Computed values

| Formula | Method | Remark | Pressure [GPa] |
|---|---|---|---|
| melt-quenched amorphous Si0.45C0.16N0.39 (2.666 g/cm3) | r2SCAN+rVV10 | a learned potential made the glass | -9.2 |
| melt-quenched amorphous Si0.78C0.22 (2.515 g/cm3) | r2SCAN+rVV10 | a learned potential made the glass | -2.6 |
| melt-quenched amorphous C57H5O10Si28 (2.458 g/cm3) | r2SCAN+rVV10 | a learned potential made the glass | -0.4 |
| melt-quenched amorphous Si0.77H0.23 (2.113 g/cm3) | r2SCAN+rVV10 | a learned potential made the glass | 1.9 |
| melt-quenched amorphous Si0.28C0.72 (2.176 g/cm3) | r2SCAN+rVV10 | a learned potential made the glass | -2.3 |
| melt-quenched amorphous B0.7N0.3 (2.633 g/cm3) | r2SCAN+rVV10 | a learned potential made the glass | -1.0 |
| melt-quenched amorphous Si0.38C0.62 (2.324 g/cm3) | r2SCAN+rVV10 | a learned potential made the glass | -5.8 |
| melt-quenched amorphous C56H28O5Si11 (1.690 g/cm3) | r2SCAN+rVV10 | a learned potential made the glass | -0.6 |
| melt-quenched amorphous Si–C (60 at.% Si and 40 at.% C, 2.644 g/cm3) | r2SCAN+rVV10 | a learned potential made the glass | -6.7 |
| melt-quenched amorphous H14N8O10Si68 (2.371 g/cm3) | r2SCAN+rVV10 | a learned potential made the glass | 2.8 |
| melt-quenched amorphous Si0.72H0.22N0.06 (1.981 g/cm3) | r2SCAN+rVV10 | a learned potential made the glass | -0.1 |
| melt-quenched amorphous C0.51H0.49 (1.536 g/cm3) | r2SCAN+rVV10 | a learned potential made the glass | 4.0 |